Calculated properties

When Zr_Al-F_O in corundum (aluminium oxide) (charge +1, spin 1/2, about C1 symmetry, nucleus: O with 4 Al at 1.89 to 2.02 Å, 3.04 Å from the atom with the most spin) is calculated with HSE06, the ¹⁷O principal hyperfine coupling constant (smallest in magnitude) is -10.6 MHz, the principal component of A(¹⁷O) with the second-largest magnitude is -10.7 MHz, the ¹⁷O principal hyperfine coupling constant (largest in magnitude) is -14.6 MHz and the core-polarisation term of the isotropic ¹⁷O HFCC is 0.58 MHz.

When the band of the rock of CH3 bonded to Si (mixed with the antisymmetric Si-C stretch of CH3 bonded to Si; the 2nd highest in wavenumber of 3 such; 2 modes per cell) at the reacting site after the step O-H* + SiMe3(NMe2) → O-SiMe3* + HNMe2 on α-quartz SiO2(10-10) with 7.6 vicinal silanols per nm² (1.3 nm² cell) is calculated with HSE06-D3(BJ) (remark: such values missed their lab check in r2SCAN+rVV10; the product may have lower forms), the harmonic vibrational frequency (intensity-weighted average) is 776 cm^-1.

We ran r²SCAN with HSE06 band edges on the point defect Mn_Al in monoclinic yttrium aluminum nitride YAl3N4 (space group Cm, No. 8) (an ordered alloy, on the 2a site with 4 N neighbours at a mean 1.95 Å) (remark: this method missed its lab check on levels) and found that its E_ZPL (hole capture, initial charge -1) is 2.08 eV, its Franck–Condon shift for hole capture at charge -1 is 0.68 eV, its mean energy of the phonons coupled to hole capture by a centre of charge -1 is 67 meV, its lower bound on the electron–phonon coupling strength (Huang–Rhys S) for hole capture at defect charge -1 is 10.2, its classical nonradiative hole-trapping barrier (defect charge -1 before capture) is 0.72 eV and its FWHM at 300 K of the luminescence from hole capture by a centre of charge -1 is 0.54 eV.

We ran rev-vdW-DF2//r²SCAN+rVV10 on the etch step PF3(g) → F (on 1 Si) + PF2 (on 1 N and 1 Si) (PF3 breaking its P-F bond) on β-Si3N4(0001) surface without terminating groups (1.50 nm² cell) (remark: not checked against measurements; a barrierless path may exist; the path starts from an adduct; the saddle covers only a later part of the step; the saddle covers only part of the step; the surface is metastable, as it has a lower form) and found that its reverse barrier is 2.79 eV.

When the aqueous oxidation of the Ge-Ge bond of Ge(OH)2F-GeH3 (a cluster model of germanium) by H2O2 (3 further explicit waters, etchant at 1 mol/L, an alternative to the lowest path found, multistep oxidation) is calculated with ωB97M-V/C-PCM//B3LYP-D4 (remark: this method missed its lab check; ωB97M-V's barriers for Ge and SiGe are far above those from measured etch rates), the effective activation Gibbs energy at 25 °C (maximum rise above the lowest preceding minimum, reactants included) is 112.6 kJ/mol.

When an S atom (in F3S; bonded to 3 F, and to O of the surface) of reacted SF4 (split into F3S (on Hf and O) and F (on Hf)) on bare, unpassivated (-111) surface of the monoclinic polymorph of HfO2 (coverage 0.76 per nm²) is calculated with HSE06 ΔSCF on r²SCAN+rVV10 geometries (remark: not checked against measurements; other products may be lower; less sure, as electrons probably drifted into a level that the hole pulls down), the S 2p3/2 BE shift from S with 4 bonded F neighbors in SF4 vapor is -2.65 eV.

We ran TASK on a V_O–2H complex near the o-Hf0.5Zr0.5O2(100)/a-SiO2 interface (1.9 Å into the amorphous SiO2 from interface 1) (remark: one site in one model; the passivant doesn't stay bonded at the defect; the defect moves or rebonds away from this site; the same calculation in HSE06 missed its lab check) and found that its thermodynamic transition level (+4/+2) with respect to the valence band maximum of orthorhombic Hf0.5Zr0.5O2 is 1.57 eV.

We ran PBEsol ΔSCF on r²SCAN+rVV10 geometries on a Hf atom (bonded to 4 N, and to 2 O of the surface) of intact adsorbed Hf(NEtMe)4 on hydroxylated monoclinic ZrO2(-111), with 4.5 bridging OH per nm² (coverage 0.75 per nm²) (remark: its lab check passed, but had no case like this; its calibration, in a metal, may not carry over; at best metastable, as a reacted form is lower; a bond of the surface opens; less sure for a transition metal in a compound) and found that its Hf 4f7/2 binding energy (referenced to the vacuum level of the adsorbate-free surface, calibrated to one measured line) is 19.95 eV.

When an In atom (bonded to 5 O; 3.98 Å from the defect) at interstitial H (charge -1; as H on metal; nearest metals Zn at 1.7 Å, Zn at 1.8 Å, Zn at 2.8 Å, Zn at 3.1 Å and In at 3.5 Å) in amorphous indium-zinc oxide (1:1 In:Zn) is calculated with r2SCAN (remark: such values missed their lab check, which had only other elements; a learned potential made the glass; usually not the lowest form at this charge), the ¹¹⁵In quadrupolar coupling constant C_Q is 308 MHz and the EFG tensor asymmetry is 0.53.

When an O atom (bonded to 1 Ga and 3 Zn; 3.19 Å from the defect) at an O vacancy (charge +2; the missing O was bonded to 1 Ga and 3 Zn; nearest metals Ga at 2.1 Å, Zn at 2.7 Å, Zn at 2.8 Å, Zn at 2.9 Å and Ga at 3.2 Å) in amorphous gallium-zinc oxide (1:1 Ga:Zn) is calculated with LAK on r²SCAN geometries (remark: such values missed their lab check; a learned potential made the glass; includes a lasting rearrangement of the glass), the C_Q (e²qQ/h) of ¹⁷O is 1.99 MHz.

We ran r²SCAN ΔSCF on HSE06 geometries on a Si atom (bonded to 4 C at 1.86 to 1.97 Å; 3.0 Å from the defect's centre; 3.8 Å into the 4H-SiC from the interface) at a Si vacancy (charge +2; 2.2 Å into the 4H-SiC from the interface) in a stack of SiO2/4H-SiC(11-20) (remark: atoms' shifts narrowly missed their lab check; one small model of the interface; includes a wider rearrangement of the stack; atoms move off their sites; the frozen core made Si's shifts 12% too large in test molecules) and found that its change in the same atom's Si 2p binding energy on introducing the defect is 0.98 eV.

When the product complex of the gas-phase abstraction MoH2(EtCp)2 + OH → MoH(EtCp)2 + H2O (doublet) is calculated with ωB97X-D3(BJ), the entropy relative to the separated reactants at 298 K and 1 bar is -122.6 J/(mol K), the Σq_Hirshfeld (atoms of reactant 1) is 0.19 e and the spin density summed over the first reactant's atoms is 1.00.

When the gas-phase ligand exchange Ta((CH3)3CN)(N(CH3)2)3 + SiH2I2 → Ta((CH3)3CN)(N(CH3)2)2I + SiH2IN(CH3)2 is calculated with r²SCAN-D4//ωB97X-D3(BJ) (remark: not checked against measurements; a far lower saddle may exist), the 298 K enthalpy of the transition structure for elementary step 2 of 2 on the singlet PES relative to infinitely separated reactants is -14.2 kJ/mol.

We ran harmonic transition-state theory on rev-vdW-DF2 on *Rh(CH2CHCH2)(CO)2 → *Rh(CH2CHCH)(CO)2 + *H on Rh(111) predosed with oxygen to 7.9 atoms nm⁻² (1.01 nm² cell) (remark: this method missed its lab check on clean surfaces' barriers; the layer rearranges into a higher form than its reference, and a lower one may exist; the barrier may be too high, as the path starts above the reactants' lowest state; the search may have missed a lower arrangement of the layer; may be too fast, as any rise to the separated fragments isn't counted) and found that its log10 of the forward rate constant in s⁻¹ at 200 °C is -2.5, its log10 of the forward rate constant in s⁻¹ at 300 °C is 0.3 and its log10 of the forward rate constant in s⁻¹ at 400 °C is 2.2.

We ran DD-PBE0 on HSE06 geometries on the point defect Co_Si in 3C-carborundum (3C polytype, charge -1, spin 2, about D2d symmetry, nucleus: Si with 4 C at 1.88 to 1.89 Å, 6.16 Å from the atom with the most spin, mean of 4 alike) (remark: the isotropic part lacks core polarization) and found that its ²⁹Si a_iso is -0.47 MHz and its anisotropic ²⁹Si hyperfine constant b (A∥ = a + 2b) is -0.16 MHz.

When the reaction N2H4* → 2 NH2* on Ru(10-15) precovered with 1.8 (EtCp) per nm² (1.69 nm² cell) is calculated with r²SCAN+rVV10//rev-vdW-DF2 (remark: the same calculation in rev-vdW-DF2 missed its lab check on clean surfaces' barriers), the barrier height from the adsorbed reactant to the transition state is 0.23 eV and the reverse Ea relative to isolated adsorbed products is 3.16 eV.

We ran RPBE ΔSCF on r²SCAN+rVV10 geometries on a Si atom (bonded to F and 3 C) of intact adsorbed SiMe3F on clean Mo(110) (coverage 0.89 per nm²) (remark: not checked against measurements; at best metastable, as a reacted form is lower; the hole is probably overscreened in this small cell) and found that its core-level Si 2p3/2 binding-energy shift (relative to Si bonded to F and 3 C in gaseous SiMe3F, after adding the adsorbate-free surface's work function) is -0.57 eV.

When an N atom (in C9H17N2Zr; bonded to 2 C and Zr, and to In of the surface) of the adsorbed product of the step O-H* + ZrCp(NMe2)3 → O-Zr(C5H5)(NMe2)2* + HNMe2 on bixbyite (Ia-3) In2O3 with a hydroxylated (111) face carrying bridging OH at an areal density of 3.4 nm⁻² (coverage 0.56 per nm²) is calculated with PBEsol ΔSCF on r²SCAN+rVV10 geometries (remark: its lab check passed, but had no case like this; the product may have lower forms), the N 1s binding energy (referenced to the vacuum level of the adsorbate-free surface, calibrated to one measured line) is 402.86 eV.

When a C atom (in a molecule with no bond to the surface; bonded to 3 H and C; one of 3 alike) of intact adsorbed NEt3 on OH/H-terminated Si(100)-(2×1) (one of each per dimer, all OH on the same side of the dimer row) (coverage 0.85 per nm²) is calculated with r²SCAN on r²SCAN+rVV10 geometries (remark: the surface is metastable, as it has a lower form), the ground-state QTAIM charge of C is 0.03 e, the q_Bader(C) with the core hole (hole charge included) is -1.10 e, the screening electrons gained by the adsorbate with the core hole (Bader count, which overstates charge transfer) is 0.07 and the CLS_max − CLS_min for C 1s over like atoms (initial state) is 0.06 eV.

When an ordered monolayer of the sulfonic acid C10H5F17O3S (R-SO3H → RSO3* + H*, R = 1H,1H,2H,2H-perfluorodecyl, H* on a surface anion) on bare hexagonal La2O3(0001) (2.99 molecules per nm², 2 per cell) is calculated with r²SCAN+rVV10 on rev-vdW-DF2 geometries (remark: not checked against measurements; includes a rearrangement of the surface), the grafting energy per molecule from the vapour onto the ungrafted surface (favourable when negative) is -3.67 eV.

We ran ωB97M-V/SMD//B3LYP-D4 on the aqueous cleavage of the Ge-Si bond of GeH2(SiH3)-SiH3 (a cluster model of SiGe) by HF (no further explicit waters, etchant at 1 mol/L, direct path with no adduct) (remark: this method missed its lab check; ωB97M-V's barriers for Ge and SiGe are far above those from measured etch rates) and found that its gas-phase electronic component of the free-energy barrier at 25 °C is 213.4 kJ/mol, its continuum solvation correction ΔΔG_solv to the free-energy barrier at 25 °C is -43.5 kJ/mol, its zero-point vibrational energy (ZPVE) contribution to the Gibbs energy of activation at 25 °C is -2.9 kJ/mol, its finite-temperature enthalpy correction to the Gibbs free energy barrier (without ZPVE) at 25 °C is -1.5 kJ/mol and its −TΔS‡ at 25 °C is 30.1 kJ/mol.

We ran r2SCAN on P_Si-F_O in tetragonal hafnium orthosilicate (space group I41/amd, No. 141) (charge -4, C1 symmetry, local vibrational mode: the highest of 3, mainly a stretch of O-P, in a phonon gap) (remark: its lab check passed, but had no case like this) and found that its harmonic wavenumber shift Δν for ¹⁸O-for-¹⁶O substitution at one oxygen atom 1.67 Å from the defect's phosphorus is -14.5 cm^-1.

When Co(Me-amd)2 adsorbed on Si-terminated CoSi2(111) precovered with 8.1 Cl per nm² (1.49 nm² cell, Me-amd: N,N'-dimethylacetamidinate) is calculated with rev-vdW-DF2 (remark: the surface itself rearranges; includes a transfer of charge that depends on the cell, and is probably overstated), the maximum Co-N bond length within the adsorbate is 1.89 angstrom, the maximum C-N bond length within the adsorbate is 1.45 angstrom, the internal Co-C bond length of the adsorbate is 2.33 angstrom and the d(C–C) in the adsorbate is 1.49 angstrom.

We ran HSE06+D3(BJ)//r²SCAN+rVV10 on a lone Ga ad-atom directly on AlN(10-10), with no layer in between (remark: the same calculation in r2SCAN+rVV10 missed its lab check on metal adatoms; D3's coefficients switch near this geometry) and found that its E_ads (vs. isolated atom, negative = bound) is -2.386 eV.